Calculated properties

Compound	Symmetry	measured	Functional	Bulk modulus [GPa]
N1 Ta1 W1	P3m1	-	r2SCAN	318
C1 N2 Ti3	P-3m1	-	PET-MAD-S 1.6 (machine-learned potential)	252
rock-salt RbI	Fm-3m	bulk modulus = 10.6 GPa (rocksalt, 293 K)	PBEsol	11
Ga3P2Sb	I-4m2	-	PBEsol	71